Calculated properties

1. Cu15Ge4 (I-43d): r2SCAN main component V_zz of the EFG tensor at Ge -0.28 ×10²¹ V/m², quadrupole asymmetry parameter for germanium 0.00, absolute value of the nuclear quadrupole coupling constant of germanium 1.31 MHz, highest Ge NQR frequency 0.219 MHz
2. Cs2TeF6 (P6_3mc): r2SCAN main component V_zz of the EFG tensor at Te -22.2 ×10²¹ V/m², quadrupole asymmetry parameter for tellurium 0.00